DFT results

Task: estimate the r2SCAN+U+rVV10 result for NiSiF6·6H2O in R-3.
Answer: density of states effective mass for electrons 33 mₑ, effective conduction band density of states (300 K) 4.8e+21 cm^-3, gap to the next-higher conduction band in the same spin channel 0.00 eV, opposite-spin CB edge relative to the overall CB minimum 0.20 eV, hole effective mass 12 mₑ and density of states effective mass of holes 12 mₑ